Relaxed structures from a DFT study of W on Si's site at the threading edge (a-type) dislocation in SiC (P63mc)

They can include metastable forms and reference structures, such as a clean host or a free molecule. Learned potentials proposed many of the starting structures, and made any amorphous part.

The defect in the dipole's cell (C240Si239W), relaxed in r2SCAN:
480
Lattice="13.9724 -16.1839 0.0157 16.7774 16.1839 -0.0009 0 0 10.0766" pbc="T T T"
Si 19.752 -5.724 0.012
Si 3.007 -3.276 0.006
Si 8.899 -3.332 0.009
Si 11.847 -3.2 0.008
Si 24.578 -3.048 0.014
Si 21.313 -2.881 0.011
Si 9.94 -0.522 0.006
Si 26.514 -0.407 0.017
Si 23.374 -0.299 0.043
Si 4.054 2.111 0.011
Si 7.647 2.103 0.021
Si 22.584 2.518 0.016
Si 21.195 5.183 0.012
Si 16.813 13.041 0.001
Si 13.749 13.076 -0.001
Si 4.803 -0.777 0.077
Si 7.106 -0.802 0.11
Si 19.137 -0.283 0.093
C 5.954 -3.48 1.849
C 16.828 2.393 1.85
C 19.748 2.508 1.849
C 14.854 -13.967 1.9
C 10.435 -11.253 1.891
C 13.501 -11.276 1.898
C 16.634 -11.309 1.907
C 8.998 -8.601 1.885
C 12.039 -8.608 1.893
C 15.117 -8.589 1.9
C 18.236 -8.554 1.906
C 21.332 -8.523 1.909
C 7.482 -6.017 1.877
C 10.5 -5.966 1.887
C 13.525 -5.909 1.895
C 16.611 -5.846 1.898
C 19.759 -5.698 1.912
C 22.887 -5.716 1.907
C 8.9 -3.366 1.885
C 3.021 -3.273 1.887
C 11.842 -3.226 1.896
C 14.87 -3.171 1.897
C 17.991 -3.058 1.902
C 24.625 -3.073 1.907
C 21.365 -2.827 1.903
C 7.283 -0.758 1.938
C 4.671 -0.688 1.926
C 1.839 -0.497 1.875
C 10.018 -0.543 1.884
C 12.944 -0.457 1.888
C 15.927 -0.403 1.889
C 26.565 -0.416 1.904
C 29.605 -0.448 1.898
C 23.53 -0.316 1.914
C 18.864 -0.176 1.9
C 4.114 2.096 1.896
C 7.507 2.061 1.904
C 10.769 2.218 1.891
C 28.527 2.249 1.894
C 13.868 2.297 1.878
C 25.513 2.308 1.887
C 22.595 2.457 1.874
C 5.822 4.823 1.893
C 8.975 4.896 1.899
C 12.099 4.98 1.888
C 15.156 5.033 1.878
C 24.195 5.014 1.881
C 18.165 5.084 1.873
C 21.193 5.115 1.878
C 22.724 7.636 1.879
C 10.465 7.688 1.891
C 13.563 7.698 1.885
C 16.615 7.705 1.881
C 19.654 7.676 1.88
C 21.199 10.205 1.875
C 18.179 10.319 1.883
C 12.057 10.389 1.887
C 15.141 10.37 1.885
C 16.821 13.024 1.887
C 13.77 13.058 1.889
Si 18.357 1.482 2.417
Si 13.221 -14.863 2.527
Si 11.928 -12.164 2.526
Si 15.025 -12.183 2.524
Si 10.503 -9.495 2.525
Si 13.568 -9.496 2.526
Si 16.675 -9.487 2.526
Si 19.791 -9.496 2.525
Si 8.999 -6.866 2.524
Si 5.947 -6.829 2.522
Si 12.028 -6.841 2.525
Si 15.092 -6.787 2.525
Si 18.216 -6.695 2.526
Si 21.322 -6.65 2.529
Si 4.447 -4.259 2.515
Si 7.451 -4.3 2.516
Si 10.414 -4.215 2.522
Si 13.401 -4.123 2.524
Si 16.496 -4.039 2.524
Si 26.138 -4.006 2.533
Si 22.947 -3.862 2.54
Si 19.714 -3.791 2.538
Si 5.969 -1.78 2.511
Si 8.716 -1.619 2.521
Si 3.189 -1.511 2.533
Si 11.553 -1.44 2.519
Si 14.525 -1.383 2.515
Si 28.021 -1.35 2.532
Si 17.6 -1.273 2.514
Si 24.943 -1.302 2.538
Si 5.724 0.968 2.469
Si 9.281 1.181 2.503
Si 2.379 1.252 2.505
Si 12.427 1.318 2.509
Si 15.454 1.376 2.501
Si 21.146 1.434 2.462
Si 23.959 1.446 2.523
Si 26.941 1.352 2.528
Si 4.215 3.917 2.5
Si 7.421 3.901 2.499
Si 10.588 4.024 2.508
Si 13.675 4.087 2.508
Si 16.693 4.147 2.498
Si 25.659 4.069 2.522
Si 19.7 4.239 2.475
Si 22.662 4.184 2.519
Si 8.925 6.737 2.514
Si 12.029 6.785 2.514
Si 15.098 6.806 2.513
Si 18.132 6.824 2.516
Si 21.185 6.83 2.523
Si 24.235 6.75 2.521
Si 19.666 9.403 2.52
Si 10.47 9.517 2.516
Si 13.585 9.484 2.516
Si 16.641 9.462 2.518
Si 15.259 12.142 2.518
Si 18.268 12.071 2.521
Si 17.07 14.8 2.516
Si 21.793 -0.954 2.605
C 5.952 -1.868 4.328
C 18.227 1.457 4.307
C 21.171 1.713 4.302
C 13.264 -14.868 4.427
C 11.947 -12.173 4.422
C 15.041 -12.188 4.424
C 10.509 -9.505 4.417
C 13.575 -9.503 4.422
C 16.679 -9.492 4.428
C 19.793 -9.512 4.434
C 9.002 -6.875 4.407
C 12.025 -6.853 4.416
C 5.944 -6.834 4.402
C 15.087 -6.796 4.425
C 18.215 -6.707 4.434
C 21.324 -6.669 4.436
C 4.441 -4.286 4.388
C 7.452 -4.33 4.392
C 10.41 -4.241 4.405
C 13.38 -4.138 4.418
C 16.475 -4.05 4.428
C 26.16 -4.01 4.435
C 22.966 -3.915 4.45
C 19.719 -3.809 4.444
C 8.745 -1.696 4.401
C 3.231 -1.533 4.407
C 11.517 -1.467 4.414
C 14.489 -1.403 4.412
C 28.059 -1.36 4.427
C 17.548 -1.31 4.408
C 24.958 -1.3 4.43
C 21.815 -1.156 4.436
C 5.663 1.051 4.415
C 9.255 1.179 4.421
C 2.413 1.256 4.417
C 12.375 1.306 4.414
C 26.977 1.344 4.423
C 15.395 1.364 4.408
C 23.971 1.428 4.419
C 4.218 3.924 4.411
C 7.411 3.873 4.414
C 10.575 4.011 4.412
C 13.656 4.073 4.409
C 16.672 4.145 4.4
C 25.671 4.057 4.418
C 22.682 4.22 4.4
C 19.669 4.332 4.357
C 8.92 6.719 4.417
C 12.027 6.772 4.414
C 15.093 6.798 4.408
C 18.119 6.833 4.402
C 21.183 6.839 4.403
C 24.241 6.756 4.408
C 19.662 9.395 4.399
C 10.479 9.496 4.421
C 13.593 9.477 4.414
C 16.645 9.46 4.406
C 15.283 12.134 4.411
C 18.285 12.061 4.401
C 17.116 14.785 4.412
Si 14.881 -13.973 5.048
Si 10.448 -11.265 5.047
Si 13.515 -11.285 5.045
Si 16.639 -11.314 5.04
Si 9.005 -8.605 5.045
Si 12.042 -8.617 5.045
Si 15.118 -8.596 5.044
Si 18.237 -8.565 5.044
Si 21.331 -8.536 5.046
Si 7.48 -6.032 5.043
Si 10.496 -5.982 5.044
Si 13.516 -5.918 5.044
Si 16.604 -5.853 5.045
Si 19.758 -5.716 5.043
Si 22.902 -5.742 5.048
Si 5.95 -3.524 5.046
Si 8.891 -3.42 5.048
Si 3.046 -3.287 5.035
Si 11.815 -3.243 5.042
Si 14.841 -3.179 5.041
Si 17.978 -3.069 5.046
Si 4.786 -0.705 5.002
Si 12.893 -0.474 5.044
Si 15.898 -0.411 5.037
Si 26.594 -0.425 5.05
Si 23.466 -0.329 5.038
Si 18.951 -0.242 4.973
Si 7.497 2.019 5.037
Si 4.112 2.11 5.022
Si 10.744 2.21 5.036
Si 28.555 2.237 5.049
Si 13.827 2.281 5.037
Si 16.771 2.391 5.045
Si 5.821 4.811 5.03
Si 8.966 4.872 5.026
Si 12.086 4.966 5.031
Si 15.134 5.026 5.033
Si 24.217 5.025 5.045
Si 18.124 5.106 5.041
Si 21.208 5.124 5.036
Si 22.728 7.637 5.043
Si 10.465 7.671 5.032
Si 13.56 7.692 5.034
Si 16.606 7.71 5.037
Si 19.65 7.678 5.04
Si 21.197 10.195 5.04
Si 18.186 10.317 5.036
Si 12.065 10.386 5.036
Si 15.15 10.369 5.036
Si 16.851 13.018 5.036
Si 13.799 13.055 5.035
Si 24.641 -3.071 5.052
Si 21.409 -2.882 5.054
Si 7.26 -1.016 5.095
Si 9.954 -0.561 5.063
Si 1.914 -0.506 5.057
Si 29.657 -0.456 5.055
Si 25.528 2.287 5.054
W 19.693 2.472 5.05
Si 22.635 2.499 5.055
C 14.871 -13.968 6.942
C 13.507 -11.272 6.935
C 16.631 -11.306 6.936
C 10.444 -11.25 6.932
C 9.007 -8.582 6.925
C 12.041 -8.599 6.931
C 15.117 -8.587 6.937
C 18.236 -8.57 6.944
C 21.333 -8.538 6.945
C 7.484 -6.002 6.917
C 10.493 -5.948 6.925
C 13.519 -5.899 6.933
C 16.61 -5.848 6.942
C 19.752 -5.73 6.945
C 5.951 -3.502 6.907
C 8.867 -3.351 6.914
C 3.039 -3.284 6.904
C 11.81 -3.22 6.926
C 14.854 -3.167 6.932
C 17.995 -3.073 6.943
C 5.129 -0.786 6.875
C 6.768 -0.808 6.889
C 2.038 -0.511 6.939
C 9.8 -0.547 6.94
C 12.863 -0.466 6.93
C 29.684 -0.453 6.942
C 15.902 -0.415 6.92
C 26.609 -0.421 6.939
C 18.942 -0.317 6.871
C 23.565 -0.336 6.922
C 4.111 2.115 6.925
C 7.583 2.093 6.935
C 10.791 2.231 6.931
C 28.549 2.245 6.937
C 13.872 2.292 6.925
C 25.528 2.299 6.936
C 16.874 2.357 6.919
C 22.639 2.539 6.908
C 5.831 4.803 6.931
C 8.993 4.906 6.922
C 12.107 4.987 6.923
C 15.165 5.03 6.92
C 18.163 5.105 6.917
C 24.212 5.05 6.923
C 21.186 5.159 6.905
C 10.468 7.689 6.928
C 13.567 7.704 6.925
C 16.615 7.72 6.919
C 19.649 7.701 6.914
C 22.726 7.665 6.917
C 21.196 10.217 6.913
C 18.183 10.331 6.916
C 12.055 10.399 6.93
C 15.147 10.381 6.924
C 16.849 13.029 6.92
C 13.783 13.064 6.925
C 22.88 -5.725 6.951
C 24.603 -3.062 6.95
C 21.312 -2.864 6.962
C 19.767 2.554 7.028
Si 4.577 -2.495 7.546
Si 16.526 -13.109 7.569
Si 13.362 -13.05 7.568
Si 11.994 -10.37 7.566
Si 15.085 -10.389 7.565
Si 18.23 -10.425 7.566
Si 8.971 -10.316 7.568
Si 7.492 -7.715 7.565
Si 10.524 -7.704 7.565
Si 13.568 -7.69 7.564
Si 16.661 -7.668 7.565
Si 19.777 -7.599 7.566
Si 22.875 -7.575 7.57
Si 5.956 -5.185 7.564
Si 8.962 -5.096 7.567
Si 11.966 -5.005 7.563
Si 15.02 -4.965 7.563
Si 18.131 -4.884 7.564
Si 24.489 -4.859 7.569
Si 21.311 -4.758 7.572
Si 7.339 -2.545 7.569
Si 10.242 -2.329 7.563
Si 13.252 -2.257 7.56
Si 16.324 -2.202 7.56
Si 26.258 -2.193 7.57
Si 19.509 -2.076 7.559
Si 23.078 -2.078 7.576
Si 3.757 0.341 7.566
Si 8.084 0.339 7.585
Si 0.564 0.444 7.56
Si 11.228 0.453 7.567
Si 14.29 0.509 7.562
Si 25.169 0.532 7.571
Si 28.215 0.477 7.571
Si 17.303 0.576 7.551
Si 20.135 0.826 7.598
Si 22.348 0.836 7.564
Si 5.84 2.932 7.568
Si 9.122 3.097 7.556
Si 12.274 3.195 7.556
Si 27.082 3.17 7.57
Si 15.312 3.254 7.557
Si 24.145 3.32 7.57
Si 18.235 3.386 7.589
Si 21.234 3.48 7.598
Si 7.388 5.784 7.552
Si 10.518 5.869 7.552
Si 13.611 5.919 7.554
Si 16.64 5.971 7.558
Si 19.664 5.987 7.562
Si 22.724 5.954 7.565
Si 21.191 8.507 7.561
Si 12.02 8.601 7.554
Si 15.097 8.612 7.556
Si 18.143 8.589 7.557
Si 19.728 11.156 7.557
Si 13.635 11.286 7.555
Si 16.704 11.26 7.555
Si 18.423 13.899 7.555
Si 15.382 13.958 7.554
C 8.957 -10.312 9.449
C 7.493 -7.701 9.444
C 5.96 -5.155 9.435
C 8.978 -5.079 9.45
C 4.52 -2.482 9.428
C 7.396 -2.504 9.435
C 3.567 0.369 9.434
C 8.279 0.378 9.441
C 11.335 0.478 9.448
C 14.379 0.531 9.45
C 17.437 0.604 9.431
C 15.356 3.272 9.434
C 24.104 3.319 9.439
C 18.291 3.383 9.44
C 21.212 3.514 9.445
C 13.627 5.929 9.448
C 16.656 5.974 9.441
C 19.668 6 9.439
C 22.724 5.968 9.439
C 21.196 8.516 9.442
C 15.098 8.617 9.448
C 18.141 8.594 9.444
C 19.714 11.16 9.445
C 16.689 11.269 9.449
C 18.374 13.911 9.446
C 15.337 13.966 9.45
C 14.439 -15.726 9.46
C 16.497 -13.099 9.472
C 13.326 -13.039 9.463
C 11.98 -10.361 9.458
C 15.074 -10.381 9.466
C 18.23 -10.425 9.473
C 10.523 -7.696 9.453
C 13.568 -7.68 9.461
C 16.664 -7.662 9.467
C 19.775 -7.589 9.474
C 22.876 -7.569 9.474
C 11.981 -4.988 9.458
C 15.037 -4.951 9.461
C 18.141 -4.872 9.467
C 24.478 -4.853 9.47
C 21.311 -4.755 9.48
C 10.292 -2.304 9.453
C 13.301 -2.238 9.457
C 16.373 -2.184 9.461
C 26.214 -2.185 9.47
C 19.56 -2.061 9.481
C 23.032 -2.079 9.479
C 28.136 0.488 9.463
C 25.048 0.551 9.465
C 22.051 0.843 9.456
C 20.417 0.852 9.471
C 5.845 2.891 9.466
C 9.155 3.114 9.463
C 12.314 3.212 9.452
C 27.045 3.184 9.455
C 7.389 5.786 9.459
C 10.53 5.88 9.456
C 12.02 8.608 9.452
C 13.619 11.293 9.451
Si 14.822 -13.962 10.086
Si 13.488 -11.265 10.085
Si 16.616 -11.3 10.087
Si 10.426 -11.24 10.084
Si 9 -8.576 10.083
Si 12.037 -8.591 10.083
Si 15.114 -8.579 10.083
Si 18.235 -8.563 10.084
Si 21.332 -8.527 10.087
Si 7.484 -5.98 10.082
Si 10.502 -5.94 10.082
Si 13.53 -5.887 10.082
Si 16.621 -5.835 10.08
Si 22.878 -5.718 10.086
Si 5.951 -3.438 10.064
Si 14.89 -3.147 10.082
Si 18.025 -3.051 10.084
Si 1.907 -0.499 10.069
Si 12.952 -0.446 10.08
Si 16.009 -0.39 10.081
Si 29.603 -0.443 10.089
Si 10.844 2.245 10.076
Si 13.925 2.306 10.069
Si 25.477 2.311 10.084
Si 28.5 2.253 10.085
Si 16.916 2.367 10.055
Si 19.817 2.541 10.067
Si 5.831 4.804 10.07
Si 9.007 4.921 10.076
Si 12.125 5 10.072
Si 15.181 5.042 10.069
Si 24.194 5.046 10.083
Si 18.183 5.113 10.076
Si 10.473 7.7 10.072
Si 13.569 7.714 10.072
Si 16.619 7.724 10.075
Si 19.654 7.714 10.079
Si 22.73 7.675 10.081
Si 21.201 10.238 10.079
Si 18.173 10.336 10.077
Si 12.046 10.409 10.072
Si 15.136 10.39 10.074

The defect in the dipole's cell (C240Si239W), relaxed in r2SCAN:
480
Lattice="13.9724 -16.1839 0.0157 16.7774 16.1839 -0.0009 0 0 10.0766" pbc="T T T"
Si 19.749 -5.713 0.012
Si 3.016 -3.272 0.008
Si 8.901 -3.337 0.01
Si 11.846 -3.202 0.01
Si 14.889 -3.143 0.009
Si 18.026 -3.037 0.011
Si 9.938 -0.527 0.008
Si 12.949 -0.447 0.008
Si 16.006 -0.385 0.014
Si 26.519 -0.394 0.012
Si 23.378 -0.289 0.03
Si 4.055 2.119 0.01
Si 7.641 2.103 0.023
Si 10.837 2.239 0.004
Si 22.566 2.509 0.017
Si 8.997 4.92 0.001
Si 12.112 4.988 0.002
Si 21.19 5.165 0.013
Si 13.525 7.696 0.026
Si 16.642 7.703 0.025
Si 19.664 7.705 0.005
Si 18.182 10.34 0.005
Si 15.13 10.433 0.026
Si 16.824 13.058 0.004
Si 4.81 -0.772 0.078
Si 7.112 -0.804 0.113
Si 19.134 -0.259 0.107
C 14.857 -13.96 1.898
C 10.434 -11.252 1.888
C 13.502 -11.271 1.897
C 16.633 -11.301 1.907
C 8.995 -8.606 1.884
C 12.037 -8.607 1.892
C 15.116 -8.583 1.9
C 18.234 -8.546 1.906
C 21.327 -8.517 1.909
C 7.48 -6.021 1.877
C 10.498 -5.971 1.888
C 13.524 -5.906 1.896
C 16.611 -5.837 1.899
C 19.76 -5.688 1.911
C 22.889 -5.71 1.905
C 5.957 -3.478 1.851
C 8.902 -3.372 1.885
C 3.028 -3.269 1.889
C 11.841 -3.228 1.898
C 14.869 -3.167 1.9
C 24.633 -3.07 1.903
C 17.992 -3.046 1.907
C 21.375 -2.821 1.896
C 7.293 -0.762 1.938
C 4.679 -0.682 1.928
C 1.849 -0.49 1.875
C 10.018 -0.547 1.886
C 12.939 -0.457 1.891
C 15.919 -0.398 1.895
C 26.58 -0.41 1.897
C 29.616 -0.441 1.896
C 23.558 -0.313 1.892
C 18.852 -0.152 1.916
C 4.112 2.104 1.897
C 7.497 2.061 1.905
C 10.76 2.214 1.894
C 13.863 2.297 1.885
C 25.518 2.31 1.879
C 28.532 2.254 1.89
C 16.836 2.394 1.866
C 22.585 2.444 1.882
C 19.763 2.5 1.863
C 5.818 4.83 1.893
C 8.968 4.897 1.901
C 12.091 4.975 1.893
C 15.153 5.031 1.883
C 24.189 5.007 1.881
C 18.171 5.071 1.876
C 21.185 5.103 1.881
C 22.723 7.63 1.879
C 10.458 7.689 1.892
C 13.554 7.693 1.902
C 16.625 7.698 1.898
C 19.66 7.674 1.878
C 21.202 10.205 1.876
C 18.186 10.322 1.883
C 12.059 10.391 1.886
C 15.146 10.381 1.901
C 16.831 13.033 1.888
C 13.777 13.065 1.886
Si 13.226 -14.853 2.525
Si 11.927 -12.158 2.524
Si 15.024 -12.175 2.523
Si 10.501 -9.496 2.524
Si 13.567 -9.491 2.525
Si 16.673 -9.479 2.525
Si 19.785 -9.489 2.525
Si 8.998 -6.872 2.524
Si 5.949 -6.838 2.522
Si 12.027 -6.841 2.525
Si 15.092 -6.78 2.525
Si 18.214 -6.684 2.526
Si 21.319 -6.641 2.527
Si 4.454 -4.259 2.516
Si 7.453 -4.305 2.516
Si 10.416 -4.22 2.523
Si 13.402 -4.121 2.525
Si 16.498 -4.027 2.526
Si 26.142 -3.999 2.53
Si 19.718 -3.773 2.535
Si 22.947 -3.849 2.529
Si 5.976 -1.777 2.512
Si 8.721 -1.628 2.521
Si 3.198 -1.505 2.535
Si 11.552 -1.442 2.522
Si 14.523 -1.379 2.519
Si 17.601 -1.253 2.521
Si 24.959 -1.294 2.527
Si 28.032 -1.337 2.528
Si 5.715 0.979 2.471
Si 9.272 1.173 2.505
Si 2.381 1.262 2.505
Si 12.424 1.316 2.514
Si 15.459 1.38 2.512
Si 23.963 1.448 2.514
Si 26.945 1.361 2.524
Si 18.379 1.514 2.494
Si 4.211 3.925 2.5
Si 7.412 3.902 2.5
Si 10.578 4.017 2.51
Si 13.673 4.082 2.514
Si 16.698 4.142 2.51
Si 25.656 4.069 2.52
Si 19.702 4.211 2.519
Si 22.653 4.167 2.525
Si 8.914 6.737 2.514
Si 24.231 6.739 2.522
Si 12.012 6.775 2.515
Si 15.099 6.794 2.512
Si 18.152 6.804 2.513
Si 21.188 6.813 2.523
Si 19.674 9.397 2.521
Si 10.465 9.522 2.513
Si 13.582 9.487 2.514
Si 16.654 9.464 2.513
Si 18.278 12.075 2.522
Si 15.269 12.162 2.516
Si 17.081 14.813 2.516
Si 21.808 -0.908 2.556
Si 21.136 1.444 2.563
C 5.957 -1.867 4.329
C 13.271 -14.861 4.425
C 11.948 -12.168 4.419
C 15.042 -12.181 4.423
C 10.508 -9.505 4.415
C 13.575 -9.498 4.421
C 16.678 -9.484 4.428
C 19.789 -9.505 4.433
C 8.999 -6.884 4.407
C 12.026 -6.853 4.416
C 5.944 -6.845 4.403
C 15.088 -6.788 4.426
C 18.215 -6.696 4.433
C 21.324 -6.66 4.435
C 4.445 -4.288 4.389
C 7.453 -4.336 4.392
C 10.412 -4.248 4.406
C 13.381 -4.136 4.42
C 16.48 -4.036 4.431
C 26.172 -4.011 4.432
C 22.976 -3.904 4.443
C 19.724 -3.791 4.443
C 8.75 -1.708 4.401
C 3.24 -1.528 4.409
C 11.515 -1.47 4.416
C 14.483 -1.4 4.416
C 28.079 -1.353 4.423
C 17.548 -1.283 4.415
C 25.003 -1.304 4.422
C 21.962 -1.197 4.388
C 5.657 1.06 4.416
C 9.245 1.172 4.423
C 2.417 1.264 4.416
C 12.368 1.307 4.42
C 26.988 1.35 4.419
C 15.393 1.372 4.417
C 23.994 1.424 4.407
C 18.292 1.581 4.397
C 21.105 1.578 4.406
C 4.215 3.932 4.41
C 7.405 3.874 4.415
C 10.565 4.006 4.415
C 13.651 4.073 4.416
C 25.67 4.057 4.414
C 16.668 4.152 4.409
C 19.671 4.246 4.399
C 22.662 4.175 4.405
C 8.913 6.721 4.417
C 24.234 6.737 4.408
C 12.01 6.763 4.412
C 15.088 6.796 4.406
C 18.14 6.81 4.39
C 21.183 6.816 4.401
C 19.666 9.39 4.4
C 10.48 9.5 4.42
C 13.596 9.477 4.417
C 16.654 9.461 4.4
C 18.293 12.064 4.403
C 15.295 12.152 4.404
C 17.13 14.795 4.411
Si 14.884 -13.964 5.046
Si 10.442 -11.264 5.044
Si 13.513 -11.279 5.043
Si 16.637 -11.305 5.04
Si 8.997 -8.617 5.043
Si 12.04 -8.617 5.044
Si 15.117 -8.588 5.044
Si 18.233 -8.555 5.044
Si 21.323 -8.529 5.045
Si 7.479 -6.041 5.043
Si 10.494 -5.989 5.044
Si 13.515 -5.915 5.044
Si 16.604 -5.839 5.046
Si 19.756 -5.701 5.042
Si 22.899 -5.734 5.046
Si 5.955 -3.526 5.047
Si 8.894 -3.43 5.049
Si 3.057 -3.282 5.036
Si 11.816 -3.246 5.043
Si 14.841 -3.174 5.043
Si 24.655 -3.062 5.046
Si 17.977 -3.037 5.049
Si 4.796 -0.697 5.002
Si 12.889 -0.475 5.048
Si 15.883 -0.398 5.045
Si 26.615 -0.416 5.044
Si 23.532 -0.317 5.029
Si 18.808 -0.079 5.012
Si 7.488 2.017 5.038
Si 4.111 2.119 5.022
Si 10.736 2.201 5.038
Si 28.558 2.244 5.046
Si 13.829 2.274 5.042
Si 25.527 2.289 5.046
Si 22.581 2.414 5.033
Si 19.723 2.511 5.042
Si 5.816 4.817 5.03
Si 8.957 4.87 5.026
Si 12.078 4.951 5.033
Si 15.14 5.016 5.035
Si 24.194 4.995 5.042
Si 18.156 5.071 5.033
Si 21.181 5.086 5.033
Si 22.722 7.618 5.04
Si 10.452 7.672 5.029
Si 13.546 7.68 4.996
Si 16.63 7.691 4.978
Si 19.662 7.664 5.034
Si 21.204 10.19 5.04
Si 18.2 10.318 5.035
Si 12.065 10.39 5.033
Si 15.16 10.386 4.993
Si 16.868 13.034 5.035
Si 13.807 13.069 5.029
Si 21.415 -2.882 5.059
Si 7.271 -1.031 5.1
Si 9.954 -0.568 5.064
Si 1.926 -0.496 5.057
Si 29.669 -0.445 5.052
Si 16.791 2.391 5.051
C 14.873 -13.96 6.94
C 13.507 -11.267 6.933
C 16.63 -11.298 6.935
C 10.442 -11.248 6.929
C 9.005 -8.588 6.924
C 12.039 -8.598 6.93
C 15.115 -8.581 6.937
C 18.232 -8.562 6.943
C 21.324 -8.532 6.944
C 7.485 -6.007 6.917
C 10.492 -5.952 6.926
C 13.518 -5.897 6.934
C 16.61 -5.84 6.943
C 19.75 -5.72 6.944
C 22.879 -5.717 6.949
C 5.955 -3.502 6.908
C 8.868 -3.357 6.915
C 3.048 -3.278 6.906
C 11.809 -3.222 6.927
C 14.851 -3.163 6.934
C 17.992 -3.061 6.946
C 24.611 -3.057 6.944
C 5.136 -0.782 6.876
C 6.772 -0.81 6.889
C 9.795 -0.554 6.941
C 2.051 -0.497 6.939
C 12.856 -0.467 6.934
C 15.892 -0.41 6.929
C 26.617 -0.412 6.934
C 29.693 -0.442 6.94
C 18.925 -0.304 6.874
C 23.571 -0.332 6.913
C 4.112 2.123 6.925
C 7.577 2.093 6.936
C 10.777 2.221 6.934
C 13.861 2.291 6.933
C 25.526 2.303 6.931
C 28.55 2.252 6.934
C 16.855 2.361 6.933
C 22.63 2.528 6.9
C 19.741 2.561 6.909
C 5.827 4.809 6.931
C 8.983 4.906 6.922
C 12.084 4.962 6.927
C 15.16 5.024 6.927
C 24.207 5.042 6.921
C 18.166 5.099 6.914
C 21.184 5.155 6.903
C 13.48 7.631 6.904
C 10.445 7.687 6.927
C 16.679 7.689 6.864
C 19.662 7.696 6.912
C 22.728 7.657 6.916
C 21.203 10.216 6.913
C 18.195 10.337 6.919
C 12.06 10.399 6.93
C 15.188 10.486 6.893
C 13.789 13.082 6.92
C 16.872 13.062 6.92
C 21.314 -2.848 6.959
Si 4.587 -2.49 7.547
Si 16.526 -13.101 7.569
Si 13.362 -13.043 7.566
Si 11.99 -10.368 7.564
Si 15.082 -10.382 7.564
Si 18.226 -10.416 7.566
Si 8.962 -10.324 7.565
Si 7.491 -7.723 7.564
Si 10.52 -7.709 7.565
Si 13.564 -7.688 7.564
Si 16.657 -7.659 7.565
Si 19.769 -7.588 7.566
Si 22.857 -7.568 7.57
Si 5.963 -5.186 7.564
Si 8.962 -5.103 7.568
Si 11.964 -5.007 7.563
Si 15.018 -4.96 7.564
Si 18.127 -4.87 7.565
Si 24.483 -4.848 7.568
Si 21.306 -4.744 7.57
Si 7.344 -2.549 7.57
Si 10.242 -2.335 7.565
Si 13.249 -2.257 7.563
Si 16.32 -2.193 7.565
Si 26.258 -2.175 7.567
Si 23.082 -2.066 7.569
Si 19.496 -2.046 7.559
Si 3.766 0.35 7.567
Si 8.084 0.338 7.586
Si 11.222 0.445 7.57
Si 0.573 0.456 7.559
Si 14.283 0.508 7.568
Si 25.17 0.543 7.565
Si 28.22 0.488 7.568
Si 17.29 0.589 7.564
Si 22.33 0.832 7.553
Si 20.111 0.873 7.559
Si 5.837 2.937 7.568
Si 9.114 3.093 7.558
Si 12.261 3.173 7.562
Si 15.315 3.238 7.568
Si 27.077 3.174 7.565
Si 24.125 3.31 7.564
Si 18.256 3.362 7.568
Si 21.196 3.456 7.558
Si 7.379 5.788 7.553
Si 10.504 5.86 7.556
Si 13.59 5.856 7.566
Si 16.654 5.93 7.567
Si 22.716 5.94 7.563
Si 19.669 5.975 7.561
Si 21.203 8.502 7.56
Si 11.972 8.605 7.557
W 15.08 8.618 7.563
Si 18.186 8.595 7.566
Si 19.746 11.162 7.558
Si 13.618 11.321 7.557
Si 16.754 11.313 7.565
Si 18.445 13.922 7.557
Si 15.395 13.977 7.555
C 8.951 -10.317 9.447
C 7.49 -7.705 9.443
C 5.962 -5.155 9.436
C 4.526 -2.478 9.43
C 7.399 -2.506 9.436
C 3.575 0.375 9.435
C 8.278 0.38 9.442
C 11.33 0.476 9.45
C 17.427 0.608 9.442
C 22.044 0.834 9.445
C 20.405 0.86 9.445
C 27.044 3.186 9.45
C 15.353 3.271 9.446
C 24.094 3.313 9.438
C 18.297 3.373 9.432
C 21.201 3.505 9.424
C 16.656 5.97 9.446
C 19.665 5.998 9.439
C 22.718 5.961 9.439
C 21.197 8.516 9.44
C 18.139 8.594 9.448
C 19.719 11.163 9.446
C 13.618 11.305 9.449
C 18.384 13.92 9.447
C 15.344 13.974 9.449
C 14.448 -15.719 9.458
C 16.498 -13.092 9.472
C 13.328 -13.034 9.461
C 11.978 -10.359 9.456
C 15.073 -10.376 9.465
C 18.228 -10.418 9.473
C 10.52 -7.699 9.453
C 13.566 -7.677 9.461
C 16.661 -7.655 9.467
C 19.771 -7.581 9.473
C 22.868 -7.564 9.473
C 8.977 -5.083 9.45
C 11.978 -4.989 9.459
C 15.034 -4.947 9.463
C 18.14 -4.863 9.468
C 24.478 -4.848 9.467
C 21.31 -4.747 9.476
C 10.291 -2.307 9.454
C 13.298 -2.238 9.46
C 16.37 -2.179 9.466
C 26.218 -2.176 9.465
C 23.038 -2.076 9.471
C 19.558 -2.049 9.484
C 14.371 0.533 9.455
C 28.143 0.495 9.459
C 25.055 0.556 9.455
C 5.842 2.897 9.466
C 9.148 3.115 9.465
C 12.306 3.207 9.457
C 7.384 5.792 9.46
C 10.522 5.88 9.459
C 13.617 5.923 9.457
C 12.006 8.609 9.453
C 16.694 11.279 9.456
C 15.085 8.623 9.554
Si 14.824 -13.953 10.085
Si 13.487 -11.259 10.083
Si 16.614 -11.292 10.086
Si 10.422 -11.239 10.082
Si 8.996 -8.582 10.083
Si 12.034 -8.59 10.082
Si 15.111 -8.573 10.083
Si 18.23 -8.554 10.084
Si 21.323 -8.521 10.087
Si 7.485 -5.985 10.082
Si 10.501 -5.944 10.083
Si 13.529 -5.884 10.082
Si 16.619 -5.827 10.082
Si 22.872 -5.709 10.085
Si 5.956 -3.438 10.066
Si 24.578 -3.037 10.087
Si 21.311 -2.868 10.083
Si 1.917 -0.488 10.07
Si 29.61 -0.43 10.087
Si 13.924 2.302 10.078
Si 25.473 2.316 10.078
Si 28.5 2.262 10.082
Si 16.926 2.366 10.071
Si 19.822 2.535 10.083
Si 5.826 4.81 10.07
Si 15.18 5.031 10.078
Si 24.186 5.037 10.083
Si 18.195 5.093 10.081
Si 10.454 7.698 10.073
Si 22.73 7.665 10.081
Si 21.207 10.236 10.08
Si 12.038 10.416 10.072
Si 13.752 13.097 10.074
